First-principles data

Q: What does r2SCAN give for neutral H at an interstitial site in sulvanite-type TaCu3S4 (P-43m) (32 atoms per supercell)?
A: The total magnetic moment per cell is 1 μ_B and the largest single-site spin moment (m_max) is 0.390 μ_B.

Task: estimate the rev-vdW-DF2 result for neutral F at an interstitial site in gallium indium oxide (GaIn3O6) (R3) (40 atoms per supercell).
Answer: total magnetic moment per cell 1 μ_B and largest single-site spin moment (m_max) 0.128 μ_B

Q: What does PBE give for a Re substitutional on Mo (site 3 of 3) in Mo3WS7Se (P3m1) (11.1% Re doping) (remark: doubtful)?
A: The total magnetic moment per cell is 0.120 μ_B and the largest single-site spin moment (m_max) is 0.074 μ_B.

Task: estimate the PBEsol result for an As substitutional on S (site 2 of 3) in Sn2S3Se (Imm2) (site fraction 1/12) (remark: doubtful).
Answer: total magnetic moment per cell 0.329 μ_B and largest single-site spin moment (m_max) 0.068 μ_B

Q: What does PBE give for a neutral vacant Al site in scandium aluminum nitride (Sc3AlN4) (I4/mmm) (32 atoms per supercell) (remark: doubtful: the moment doesn't fit the electron count, so bands are partly filled on this k-mesh)?
A: The total magnetic moment per cell is 1.296 μ_B and the largest single-site spin moment (m_max) is 0.148 μ_B.

Task: estimate the r2SCAN+rVV10 result for Cu substituting for Zn (site 1 of 2) in HZn2PO5 (P-1) (1 in 8).
Answer: total magnetic moment per cell 1 μ_B and largest single-site spin moment (m_max) 0.712 μ_B

Task: estimate the r2SCAN+D3(BJ) result for a Se substitutional on Sb in Al4SbAs3 (P-43m) (site fraction 1/4) (remark: doubtful).
Answer: total magnetic moment per cell 0.002 μ_B and largest single-site spin moment (m_max) 0.000 μ_B

Q: What does PBE give for a Hg substitutional on Al (site 3 of 3) in gallium aluminum oxide (GaAl3O6) (R3) (site fraction 1/12)?
A: The total magnetic moment per cell is 1 μ_B and the largest single-site spin moment (m_max) is 0.171 μ_B.

Task: estimate the r2SCAN result for a neutral In vacancy in wolframite InTaO4 (P2/c) (24-atom cell).
Answer: total magnetic moment per cell 3 μ_B and largest single-site spin moment (m_max) 0.617 μ_B

Task: estimate the LDA result for Ge substituting for P in BPS4 (I222) (16.7% Ge) (remark: doubtful).
Answer: total magnetic moment per cell 0.001 μ_B and largest single-site spin moment (m_max) 0.000 μ_B

Task: estimate the PBEsol+D3 result for Ga substituting for Ge in ilmenite-type ZnGeO3 (R-3) (1 in 8).
Answer: total magnetic moment per cell 0.999 μ_B and largest single-site spin moment (m_max) 0.085 μ_B

Task: estimate the r2SCAN result for an As substitutional on Se (site 2 of 2) in Cd3S2Se (P3m1) (25% As doping) (remark: doubtful: the moment doesn't fit the electron count, so bands are partly filled on this k-mesh).
Answer: total magnetic moment per cell 0.557 μ_B and largest single-site spin moment (m_max) 0.236 μ_B

Task: estimate the PBE result for a Pt substitutional on Li (site 1 of 2) in lithium tantalum niobium oxide (Li2TaNbO6) (R3) (site fraction 1/8).
Answer: total magnetic moment per cell 1 μ_B and largest single-site spin moment (m_max) 0.743 μ_B

Q: What does LDA give for an Ag substitutional on Sr in rock-salt SrO (Fm-3m) (6.25% Ag doping) (remark: doubtful)?
A: The total magnetic moment per cell is 1 μ_B and the largest single-site spin moment (m_max) is 0.247 μ_B.

Task: estimate the PBEsol result for a neutral vacant Zn site in magnesium cadmium zinc oxide (Mg2CdZnO4) (P3m1) (32 atoms per supercell).
Answer: total magnetic moment per cell 2.002 μ_B and largest single-site spin moment (m_max) 0.341 μ_B

Q: What does PBEsol give for a C substitutional on N (site 4 of 4) in Mg2GeSiN4 (Pc) (site fraction 1/16)?
A: The total magnetic moment per cell is 0.998 μ_B and the largest single-site spin moment (m_max) is 0.338 μ_B.